DFT results

| crystal | space group | system | functional | remark | result |
|---|---|---|---|---|---|
| scandium trialuminide | Pm-3m, cubic | Mg-for-Al substitution (Mg_Al) | r2SCAN meta-GGA | not checked against measurements | formation energy above that of the most favorable Mg site, at the Al-rich extreme where the formation energy of a native defect falls to zero 0.81 eV; formation energy above that of the most favorable Mg site, at the Sc-rich extreme where the formation energy of a native defect falls to zero 0.00 eV; ΔEf relative to the most stable Mg site (midpoint chemical potentials) 0.00 eV |
| AlCu | C2/m, monoclinic | Mg-for-Al substitution (Mg_Al), the 4i Al site whose nearest neighbor is Cu at 2.50 Å, cell with β = 125° | DFT (PBEsol) | not checked against measurements | formation energy above that of the most favorable Mg site, at the Cu-rich extreme where the formation energy of a native defect falls to zero 0.13 eV; formation energy above that of the most favorable Mg site, at the Al-rich extreme where the formation energy of a native defect falls to zero 0.13 eV; ΔEf relative to the most stable Mg site (midpoint chemical potentials) 0.13 eV |